Simulation summary

At the MEAM (force field) level, Co5Pd (P-3m1) (at 10 GPa) (remark: without LO-TO splitting) shows a top zone-centre optical mode of 340 cm^-1.

At the MACE-MPA-0 (machine-learned potential) level, Cu2SnS3 (Imm2, orthorhombic) ((001) plane strained biaxially by +1%) (remark: without LO-TO splitting) shows a top zone-centre optical mode of 324 cm^-1.

At the HISS level, Nb5Ga (P2/m, monoclinic) (remark: without LO-TO splitting) shows a top zone-centre optical mode of 253 cm^-1.

At the DFT-PBEsol level, InAl4N2P3 (R3m, rhombohedral) ((10-10) plane strained biaxially by +1%) (remark: without LO-TO splitting) shows a top zone-centre optical mode of 686 cm^-1.

At the DFT-PBEsol level, Rb2TiBr6 (I4/m, tetragonal) (fixed Rb2ZrBr6 cell) (remark: without LO-TO splitting) shows a top zone-centre optical mode of 249 cm^-1.

At the DFT-PBEsol level, Ni3AgAu2In6 (R-3, rhombohedral) ((0001) plane strained biaxially by +3%) (remark: without LO-TO splitting) shows a top zone-centre optical mode of 242 cm^-1.

At the rVV10 level, HgSnSe (Cmme, orthorhombic) ((001) plane strained biaxially by -2%) (remark: without LO-TO splitting) shows a top zone-centre optical mode of 129 cm^-1.

According to rVV10, Ni5PTe2 (I4/mmm, tetragonal) (fixed Ni5AsTe2 cell) (remark: without LO-TO splitting) has a top zone-centre optical mode of 292 cm^-1.